Simulation summary

compound & symmetry & case & functional & remark & result \\
\hline
TiSn4Se10 & No. 12 & - & rVV10 & - & density of states within about 0.4 eV of the Fermi level 0.331 states/eV per atom; shear modulus (Hill average) 15.48 GPa; Young's modulus (Hill average) 40.62 GPa; Poisson's ratio (Hill average) 0.312 \\
SiSbSe3 & No. 148 & - & r2SCAN & doubtful: it includes the strain energy of another functional's geometry & energy of formation -0.4 eV per atom \\
Ni3Ti-type TiPt3 & - & iron-on-titanium substitution (Fe(Ti)) (site 2 of 2), 1/8 substitution & PBEsol & - & substitution energy 2.7 eV \\
RuAgF6 & P-31c & O substituting for F, 2.78% O & HSE06 & - & calculated gap between filled and empty levels 1.875 eV; net spin moment of the cell 17 μB; largest spin moment on one atom 1.894 μB \\
RuCo4Si5 & No. 123 & (110)-oriented surface, slab thickness = 8.0 Å & PBEsol & - & density of states within about 0.2 eV of the Fermi level 0.637 states/eV per atom \\
Sr3HfFe2O9 & No. 164 & manganese-on-iron substitution (Mn(Fe)), 1/6 substitution & r2SCAN & - & net spin moment of the cell 23 μB \\
In2SnGeGa2Te6 & No. 38 & - & LDA & - & volume 27 Å³ per atom \\
VRu & - & (110) thin film, t ≈ 13 Å, outermost Ru atoms replaced with Co & PBEsol & - & work function 4.4 eV \\